Calculated properties

formula & symmetry & case & functional & result \\
\hline
orthorhombic TiAg2SeTe2 & Cmc2_1, #36 & - & GGA-PBEsol & minimum optical phonon frequency ω_min at the Γ point (imaginary modes negative) 19.00 cm-1 \\
orthorhombic LuSi & Cmcm, #63 & - & HISS & minimum optical phonon frequency ω_min at the Γ point (imaginary modes negative) 115.7 cm-1 \\
monoclinic Ge3PbC4 & Pm, #6 & - & r²SCAN & minimum optical phonon frequency ω_min at the Γ point (imaginary modes negative) 25.91 cm-1 \\
CsAcTeSe & R3m & -0.5% uniaxial strain along [11-20] & r²SCAN & minimum optical phonon frequency ω_min at the Γ point (imaginary modes negative) 45.95 cm-1; mean clamped-ion dielectric constant 4.781; isotropically averaged refractive index n(λ → ∞) 2.187 \\
AgTaWMo & Cmm2 & - & PET-OMat-S (machine-learned potential) & minimum optical phonon frequency ω_min at the Γ point (imaginary modes negative) 26.20 cm-1 \\
cubic BiAu4In4Sb3 & P-43m, #215 & - & r²SCAN & minimum optical phonon frequency ω_min at the Γ point (imaginary modes negative) 31.11 cm-1 \\
orthorhombic WNbSi & Pnma, #62 & - & r²SCAN & minimum optical phonon frequency ω_min at the Γ point (imaginary modes negative) 97.94 cm-1 \\
monoclinic Ti2Nb2CN3 & Pm, #6 & - & GGA-PBEsol & minimum optical phonon frequency ω_min at the Γ point (imaginary modes negative) 188.7 cm-1; EPC constant λ 0.691; conduction-electron mean free path at 300 K 2.264 nm \\
orthorhombic ordered AlP0.2As0.4Sb0.4 & Imm2, #44 & - & GGA-PBEsol & minimum optical phonon frequency ω_min at the Γ point (imaginary modes negative) 57.15 cm-1 \\
tetragonal ordered Si0.1Ge0.9 & I-4m2, #119 & +1.6% strain applied along the [110] axis & DFT-LDA & minimum optical phonon frequency ω_min at the Γ point (imaginary modes negative) 64.96 cm-1 \\
SrBi2O6 & P-31m & - & r²SCAN & minimum optical phonon frequency ω_min at the Γ point (imaginary modes negative) 83.91 cm-1; lattice thermal conductivity (κxx + κyy + κzz)/3 at 300 K 5.896 W m-1 K-1; κL (⊥ c, 300 K) 7.058 W m-1 K-1; κL,c(300 K) 3.570 W m-1 K-1; mean phonon thermal conductivity κph at 300 K, excluding phonon-isotope scattering 5.904 W m-1 K-1 \\
rhombohedral ordered GaP0.5Sb0.5 & R3m, #160 & +2.4% equibiaxial strain in (0001) & MACE-MPA-0 (machine-learned potential) & minimum optical phonon frequency ω_min at the Γ point (imaginary modes negative) 38.88 cm-1 \\
RbKLi2Se2 & P4mm & -3% biaxial strain in the (110) plane & r²SCAN & minimum optical phonon frequency ω_min at the Γ point (imaginary modes negative) 76.34 cm-1; mean clamped-ion dielectric constant 3.775; isotropically averaged refractive index n(λ → ∞) 1.943 \\
Y5InN6 & P2/m & +0.8% biaxial strain in the (010) plane & PET-OMat-S (machine-learned potential) & minimum optical phonon frequency ω_min at the Γ point (imaginary modes negative) 78.88 cm-1 \\
trigonal ordered Hf0.5Ti0.5S0.25Se1.75 & P3m1, #156 & -1% equibiaxial strain in (0001) & rVV10 & minimum optical phonon frequency ω_min at the Γ point (imaginary modes negative) 16.65 cm-1 \\
orthorhombic Zn2MgO3 & Imm2, #44 & - & GGA-PBEsol & minimum optical phonon frequency ω_min at the Γ point (imaginary modes negative) 114.1 cm-1; lattice thermal conductivity (κxx + κyy + κzz)/3 at 300 K 31.81 W m-1 K-1; mean phonon thermal conductivity κph at 300 K, excluding phonon-isotope scattering 34.40 W m-1 K-1 \\
monoclinic Al4GaInN6 & Cm, #8 & - & r²SCAN & minimum optical phonon frequency ω_min at the Γ point (imaginary modes negative) 116.2 cm-1; mean clamped-ion dielectric constant 4.812; isotropically averaged refractive index n(λ → ∞) 2.194 \\
orthorhombic CuRuY & Imma, #74 & -2% equibiaxial strain in (001) & r²SCAN & minimum optical phonon frequency ω_min at the Γ point (imaginary modes negative) 117.5 cm-1 \\
GdPd2In & Fm-3m & +1% biaxial strain in the (001) plane & HSE & minimum optical phonon frequency ω_min at the Γ point (imaginary modes negative) 58.64 cm-1 \\
trigonal AlPGeS & P3m1, #156 & keeping the AlPSiS lattice & vdW-DF3-opt1 & minimum optical phonon frequency ω_min at the Γ point (imaginary modes negative) 77.32 cm-1 \\
In3AlPAs3 & R3m & +3% uniaxial strain along [1-100] & GGA-PBEsol & minimum optical phonon frequency ω_min at the Γ point (imaginary modes negative) 35.55 cm-1 \\
TiMoS4 & R3m & -2.4% uniaxial strain along [1-100], other dimensions held & rVV10 & minimum optical phonon frequency ω_min at the Γ point (imaginary modes negative) 32.06 cm-1 \\
InGa5P6 & R3 & - & PET-MAD-S 1.6 (machine-learned potential) & minimum optical phonon frequency ω_min at the Γ point (imaginary modes negative) 73.83 cm-1 \\
BaCd2S3 & Immm & on the lattice of BaSr2S3 & N12 & minimum optical phonon frequency ω_min at the Γ point (imaginary modes negative) -155.4 cm-1 \\
trigonal Al2Mg2Te4Se & P-3m1, #164 & under uniaxial strain of +1% in the [1-100] direction, other dimensions fixed & vdW-DF2 & minimum optical phonon frequency ω_min at the Γ point (imaginary modes negative) -44.52 cm-1 \\
CsZnTlCl4 & I4mm & - & GGA-PBEsol & minimum optical phonon frequency ω_min at the Γ point (imaginary modes negative) 16.48 cm-1; mean clamped-ion dielectric constant 3.540; isotropically averaged refractive index n(λ → ∞) 1.881; Δn (ne − no) -0.072 \\
orthorhombic Ga2AlZn3Y6 & Immm, #71 & under uniaxial strain of +3.6% in the [001] direction, other dimensions fixed & r²SCAN & minimum optical phonon frequency ω_min at the Γ point (imaginary modes negative) 59.87 cm-1 \\
tetragonal Li2Be2PBi & P4mm, #99 & - & PET-OMat-S (machine-learned potential) & minimum optical phonon frequency ω_min at the Γ point (imaginary modes negative) 81.05 cm-1 \\
tetragonal CuPb2O2F2 & I4/mmm, #139 & - & r²SCAN & minimum optical phonon frequency ω_min at the Γ point (imaginary modes negative) -43.08 cm-1 \\
δ-Al3Ni2 & P-3m1 & +1.5% shear strain between [0001] and [11-20] & MACE-MPA-0 (machine-learned potential) & minimum optical phonon frequency ω_min at the Γ point (imaginary modes negative) 180.3 cm-1 \\
hexagonal Ti6BAs2 & P-62m, #189 & - & GGA-PBEsol & minimum optical phonon frequency ω_min at the Γ point (imaginary modes negative) 162.5 cm-1 \\
monoclinic Ge3Si6C & Cm, #8 & +3% strain applied along the [001] axis & MACE-MPA-0 (machine-learned potential) & minimum optical phonon frequency ω_min at the Γ point (imaginary modes negative) 97.60 cm-1 \\